Compound & Space group & Case & Functional & Remark & Result \\
\hline
Pd$_2$CaGeSi(100) surface & No. 107 & 4.2 Å thick film & HSE06 hybrid DFT & - & work function 3.92 eV \\
Co$_2$Se$_3$ (dicobalt triselenide) & No. 167 & (0001) face, 7.7 Å thick film & HSE06 hybrid DFT & doubtful & calculated band gap 0.39 eV \\
Hf3Al2 & P42/mnm & (100) surface, 11.2 Å film & DFT (PBEsol) & - & density of states within about 0.2 eV of the Fermi level 1.123 states/eV per atom \\
Ga$_6$Ni$_4$Ca & No. 187 & - & DFT (PBEsol) & - & elastic Debye temperature 355.3 K \\
HgRbBr$_3$(001) surface & No. 12 & 20.4 Å thick film & PET-OMat-S (machine-learned potential) & - & surface energy 0.04 J/m2 \\
SnTi$_2$O$_6$(11-20) surface & No. 162 & 10.0 Å thick film & optPBE-vdW & doubtful: it includes the strain energy of another functional's geometry & surface energy 1.21 J/m2 \\
Al$_2$MgSe$_2$Te$_2$ & No. 5 & - & HSE06 hybrid DFT & - & formation energy -0.92 eV/atom \\
NiMnP & No. 129 & - & DFT (PBEsol) & without LO-TO splitting & highest zone-center phonon 434 cm-1 \\
SrCaNiZn & R3m & - & AM05 & - & density of states within about 0.2 eV of the Fermi level 0.603 states/eV per atom \\
Ca$_2$SnO$_4$ (dicalcium stannate) & No. 55 & cadmium atom occupying a tin lattice site, substituted fraction x = 1/4 & PET-OMat-S (machine-learned potential) & - & substitution energy 4.86 eV \\
Zr$_2$Hf$_2$S$_5$Se$_3$ & No. 156 & - & DFT (PBEsol) & - & calculated widest gap near the Fermi level 0.497 eV; calculated gap between filled and empty levels 0.497 eV \\
NbYSi & No. 129 & - & DFT (PBEsol) & - & density of states within about 0.4 eV of the Fermi level 0.823 states/eV per atom \\